Calculated properties

- CdBr2(s) → CdBr2(g), 2-formula-unit primitive cell of the layered P63mc crystal: rev-vdW-DF2 (remark: this method missed its lab check on differences between like compounds; probably too high, as the crystal has no thermal expansion or disorder) S_gas − S_solid at 298 K and 1 bar 169 J/(mol K)
- magnesium zinc oxide (MgZnO2) in Pmc2_1, orthorhombic, Cu atom occupying a Zn lattice site (Cu_Zn), alloy with ordered site occupancies: r²SCAN (remark: the spin is unsure) number of unpaired spins in charge state +1 2, number of unpaired spins in charge state 0 1, number of unpaired spins in charge state -1 0.0, Cu site-projected magnetic moment inside the PAW augmentation sphere, defect charge +1 0.90 μB, Cu site-projected magnetic moment inside the PAW augmentation sphere, defect charge 0 0.68 μB
- a Si dangling bond (backed by three Si) near the interface of SiO2 on Si(001) (model 3), 0.8 Å into the Si from interface 2, total charge 0, reaction: Si• + HCl → Si-Cl + H: LC-ωPBE (remark: one path at one site in one model; the start was held apart, and is no minimum; the released atom ends up bonded, not free; may include a change elsewhere in the stack; not checked against measurements) initial-state energy on the reaction path, measured from the bare neutral dangling bond and isolated HCl 1.17 eV
- indium aluminum phosphide (InAlP2) in P-4m2, tetragonal, Ru atom occupying an In lattice site (Ru_In): r2SCAN with HSE06 band edges (remark: less sure for a partly filled d or f shell) (+/0) thermodynamic transition level above the valence band edge 0.94 eV, (+/0) thermodynamic transition level below the conduction band edge 1.33 eV, (0/-) thermodynamic transition level above the valence band edge 1.53 eV, (0/-) thermodynamic transition level below the conduction band edge 0.74 eV
- bcc W Σ5 (210)[001] symmetrical tilt grain boundary with S impurity, substitutional at the most open W site, one solute per 0.90 nm²: r²SCAN (remark: this method missed its lab check; the solute relaxes over 1 Å off that site) impurity segregation energy with respect to the substitutional position in bulk W (negative = attractive) -1.60 eV
- amorphous Ga-Zn-O with Ga:Zn = 1:5, O atom (bonded to 4 Zn; 3.87 Å from the defect) at interstitial H (charge +1; as a hydroxyl; nearest metals Zn at 2.4 Å, Ga at 2.5 Å, Zn at 2.6 Å, Ga at 2.6 Å and Zn at 2.8 Å): r²SCAN (remark: not checked against measurements; a learned potential made the glass; without the cell's charged background, about 0.2 eV higher per unit of positive charge; with the core hole its sign may differ) initial-state ΔBE(O 1s) vs. the O mean in the defect-free film -0.07 eV, initial-state O 1s core-level binding energy shift relative to the same atom in the defect-free structure 0.14 eV
- the reaction Pt(CH3)3(Cp)* → Pt(cyclo[CCHCHCHCH])(CH3)3* + H* on Pt(111): harmonic transition-state theory on RPBE//rev-vdW-DF2 (remark: an adsorbate's ring lies on the surface, and has nearly left its metal; a pose with a barely broken bond is lower; the barrier may be too low, as DFT didn't follow the whole path) log10 k_b (s⁻¹ per site, unit coverages) at 300 °C 2.9
- the gas-phase oxidative addition Ir(EtCp) + HBr → IrH(EtCp)Br: collision theory for hard spheres 5 Å across (remark: not checked against measurements; no saddle was found, and the real rate may be far lower; needs a change of spin, so may be far slower; may be far slower at low pressure) upper limit on log10 of the high-pressure limiting rate coefficient in cm³ molecule⁻¹ s⁻¹ for the singlet channel at 100 °C -9.6, upper limit on log10 of the high-pressure limiting rate coefficient in cm³ molecule⁻¹ s⁻¹ for the singlet channel at 200 °C -9.5, upper limit on log10 of the high-pressure limiting rate coefficient in cm³ molecule⁻¹ s⁻¹ for the singlet channel at 300 °C -9.5, upper limit on log10 of the high-pressure limiting rate coefficient in cm³ molecule⁻¹ s⁻¹ for the singlet channel at 400 °C -9.4
- near-interface C_Si defect in SiO2/4H-SiC(1-100), d = 0.3 Å into 4H-SiC (interface 2), bonds to 3 C + 1 O: HSE (remark: one site in one model; this method missed its lab check) C-13 A_iso for the atom with the most unpaired spin in the +1 charge state 92.5 MHz
- a shorted capacitor of wurtzite Al0.75Y0.25N (0001) between Co(0001) electrodes, 8 cation planes thick, ordered alloy with zigzag chains of the rarer cation, hcp Co strained to fit the film, abrupt single-domain model, at the interface that the polarization points away from: r2SCAN+rVV10 (remark: not checked against measurements) number of contacts from film N to electrode Co, normalized by interface area 21.5 per nm², shortest N(film)–Co(electrode) distance 2.07 Å, average N–Co contact length (N in the film, Co in the electrode) 2.14 Å, number of contacts from film Al to electrode Co, normalized by interface area 13.4 per nm², shortest Al(film)–Co(electrode) distance 2.58 Å, average Al–Co contact length (Al in the film, Co in the electrode) 2.67 Å
- amorphous In-Ga-Zn oxide (In:Ga:Zn = 10:1:1), O atom (bonded to 2 In and 1 Ga at 1.92 to 2.13 Å), defect-free, quenched sample 6: LAK on r2SCAN geometries (remark: such values missed their lab check; a learned potential made the glass; the sign means little, as η is near 1) ¹⁷O C_Q 3.97 MHz
- wurtzite AlN in P63mc, B on Al's site next to Y on Al's site, in its lowest form at each charge: HSE (remark: not checked against measurements) P_min (q = -1, E_F at VBM), lowest principal value of the elastic dipole tensor P_ij (P > 0 for expansion) -3.3 eV, median eigenvalue of P_ij for q = -1 and E_F = E_v (positive = lattice expansion) 10.6 eV, largest eigenvalue of the defect force-dipole tensor at charge -1, with the Fermi level at the valence band edge (positive when the defect expands the lattice) 29.4 eV
- monoclinic HfO2 in P21/c, Ca on Hf's site next to Ta on Hf's site, in its lowest form at each charge: r²SCAN (remark: not checked against measurements) relaxation volume of the defect with charge -1, electron chemical potential at the VBM 4.4 Å³, relaxation volume for q = -1, E_F at the CBM 3.6 Å³, ∂E^f/∂ε_biax, (001) plane, tensile ε > 0, q = -1, E_F = VBM -111 meV/%, dE_f/dε (uniaxial stress ∥ [100], tensile ε > 0, q = -1, E_F = E_VBM) -71 meV/%
- OH-terminated anatase TiO2(001) (4.7 terminal OH nm⁻²), surface O atom (bonded to O and 2 Ti; 1.5 Å below the adsorbate-free surface's top heavy atom) beside reacted XeF2 (split into Xe (with no bond to the surface) and 2 × F (on Ti)), surface coverage 0.78 nm⁻²: HSE06 ΔSCF on r2SCAN+rVV10 geometries (remark: its lab check passed, but had no case like this; the real surface's full reconstruction is left out; other products may be lower) E_B(O 1s) (adsorbate-free surface E_vac = 0, calibrated to one experimental line) 538.18 eV, XPS chemical shift of O 1s from the substrate component 2.42 eV
- As_Ti defect 1.1 Å beneath the Si/Ti-terminated (0001) surface of Ti5Si3, As displaced from the lattice site after relaxation: rev-vdW-DF2 (remark: this method missed its lab check on pure metals) substitutional incorporation energy (As source: gaseous AsH3 minus 3/2 H2, Ti sink: crystalline Ti) 0.75 eV, segregation energy E_seg with respect to the same type of site at a depth of 3.8 Å (negative if this site is favoured) -0.69 eV
- MoF6 on an otherwise clean Al(111) surface, coverage 0.91 per nm², reacted: split into MoF4 (on Al) and 2 × F (on Al), 2 Mo-F bonds opened: r2SCAN+rVV10 (remark: this method missed its lab check; other products may be lower) reactive adsorption energy E_ads vs. gas-phase adsorbate (more negative = stronger binding) -4.00 eV
- reaction Hf(CH3)(Cp)* → Hf(CH3)* + (Cp)* on Si-terminated HfSi(210) (axes b < c < a): rev-vdW-DF2 (remark: this method missed its lab check; the saddle has no imaginary mode on a rigid slab; the barrier may be too low, as DFT didn't follow the whole path; a much lower path may exist; DFT didn't follow the whole path) energy barrier for the surface reaction from the adsorbed initial state 2.23 eV
- regular Si–O bond near the interface in a HfO2/SiO2/Si(110) stack, 1.0 Å into the amorphous SiO2 from interface 1, the upper (110) face of Si against SiO2, total charge 0, reaction: among the atoms of Si-O + H2, a step that breaks H-H and forms O-H and Si-H: r²SCAN (remark: one path at one site in one model; may include a change elsewhere in the stack; the reactants have a lower arrangement; not checked against measurements) energy change of the reaction (products minus reactants) 0.96 eV
- amorphous In-Ga oxide (In:Ga = 1:1), O atom (bonded to 2 In and 1 Ga; 3.55 Å from the defect) at an O vacancy (charge +2; the missing O was bonded to 1 In and 3 Ga; nearest metals Ga at 2.2 Å, Ga at 2.3 Å, Ga at 2.3 Å, In at 2.7 Å and Ga at 3.0 Å): LAK on r2SCAN geometries (remark: such values missed their lab check; a learned potential made the glass) ¹⁷O C_Q 5.01 MHz
- CH3OH(a) → CH2OH(a) + H(a) on Ru(10-15) precovered with 0.6 p-cymene/nm², 1.69 nm² cell, cymene: p-cymene: RPBE//rev-vdW-DF2 (remark: not checked against measurements; the search may have missed a lower arrangement of the layer) reaction energy E_rxn, non-interacting separate adsorbates -0.30 eV
- amorphous InGaZnO_x (In/Ga/Zn molar ratio 2/1/1), In atom (neighbours O at 2.09, 2.12, 2.18 and 2.24 Å; H at 2.09 Å; nearest metal Zn at 3.11 Å; 2.09 Å from the defect) at an O vacancy with one H 2.0 Å away (charge 0; as H on metal; the missing O was bonded to 2 In and 2 Zn; the metals nearest to the vacant site are In at 2.1 Å, In at 2.2 Å, Zn at 2.2 Å, Zn at 2.4 Å and Zn at 3.4 Å): r²SCAN (remark: not checked against measurements; a learned potential made the glass; it may ionize in a larger cell; this method's Ga and In couplings were 30 to 70% too small in two measured radicals; the isotropic part lacks core polarization; this form is never the stable one in HSE06) isotropic hyperfine parameter a for In-115 601 MHz, A_min(¹¹⁵In) (hyperfine principal value of smallest magnitude) 571 MHz, intermediate-magnitude principal value of the ¹¹⁵In hyperfine tensor 575 MHz, ¹¹⁵In hyperfine interaction along the principal axis of strongest coupling 657 MHz
- β-Si3N4 in P63/m, P on Si's site next to a vacancy of N, on the N site with 3 Si neighbours at a mean 1.74 Å, net spin 0 μB at charge 0 and 1 μB at charge -1: r²SCAN (remark: one charge is never the lowest (negative U); from an extrapolated curve; such barriers missed their lab check, and real ones can be far lower) classical electron-capture energy barrier from the crossing of the configuration-coordinate curves, initial charge 0 0.06 eV, classical hole capture barrier at charge -1 from the configuration coordinate diagram 1.44 eV
- aqueous reaction Si(CH3)2(OSiH3)(C(CH3)3) + HF → SiF(CH3)2(C(CH3)3) + SiH3(OH), in pure water, 1 M undissociated molecules, continuum solvation only: DLPNO-CCSD(T)/CBS//B3LYP-D4 plus ωB97M-V/SMD solvation (remark: checked against only a few measurements; the continuum hydrates HF too weakly) free energy of reaction ΔG_r (T = 25 °C) -34.8 kJ/mol
- amorphous In-Zn-O with In:Zn = 1:3, O atom (neighbours Zn at 1.89 Å (which has 3 O), Zn at 2.06 Å (4 O), Zn at 2.06 Å (4 O), In at 2.25 Å (5 O); 1.57 Å from the defect) at an O vacancy (charge +2; the missing O was bonded to 1 In and 3 Zn; nearest metals Zn at 2.1 Å, Zn at 2.1 Å, In at 2.5 Å, Zn at 2.8 Å and In at 3.3 Å): HSE06 on r2SCAN geometries (remark: such values missed their lab check; a learned potential made the glass) ¹⁷O C_Q -1.34 MHz, asymmetry parameter η of the electric field gradient tensor 0.65